Zn$_{2}$SO (010) surface [No. 8], film thickness 15.6 Å by DFT (PBEsol) → mean distance to the nearest neighbour 2.035 Å, distance between the film's outermost nuclei 14.85 Å, shortest distance between two atoms 1.868 Å
beta-SbO$_{2}$ (001) surface [No. 15], film thickness 11.7 Å by DFT (PBEsol) → work function 6.36 eV